DFT results

ScSe<sub>2</sub> (space group C2/m); r²SCAN; magnetic moment 0.00 μB per atom
Fe<sub>2</sub>GeO<sub>5</sub> (space group P-1); r2SCAN+U; gain of the lowest order found, collinear or not, over the try's own 0.0 meV per magnetic atom; gain of a non-collinear order with the crystal held 0.0 meV per magnetic atom; gain of a non-collinear order over the lowest collinear one 0.0 meV per magnetic atom; gain of a non-coplanar order over the lowest flat or collinear one 0.0 meV per magnetic atom; lead of the lowest order, collinear or not, over parallel spins 48 meV per magnetic atom; magnetisation with spins free to turn 0.00 T
Cu5O4F (space group P21); r²SCAN; formation energy -0.85 eV per atom
AuGeP (space group R3m); r2SCAN+rVV10; volume 21.4 Å³ per atom
Fe3Ni8 (space group C2/m); r²SCAN; shear modulus 96 GPa; Young's modulus 249 GPa
Mg<sub>2</sub>Nb<sub>3</sub>W<sub>5</sub> (space group Cmcm); r²SCAN; calculated band gap 0.00 eV
Cs10Rb2TiPb5Sn3S4 (space group P1), (001) surface; r2SCAN+rVV10; surface energy 0.14 J/m²
In<sub>3</sub>WN<sub>5</sub> (space group P2<sub>1</sub>); r²SCAN; formation energy -0.13 eV per atom